First-principles data

r2SCAN meta-GGA predicts that the neodymium palladium antimonide NdPdSb2 in P4/nmm has a bulk modulus of 72 GPa.

r2SCAN meta-GGA gives the lead technetium oxide PbTc2O6 in R-3m a plasma frequency of 2.88 eV, a rms Fermi velocity of 4.75 ×10⁵ m/s, a resistivity times mean free path of 29.0 ×10⁻¹⁶ Ω m², a lowest plasma frequency of 0.74 eV, a highest plasma frequency of 4.87 eV and a resistivity times mean free path along best axis of 10.4 ×10⁻¹⁶ Ω m².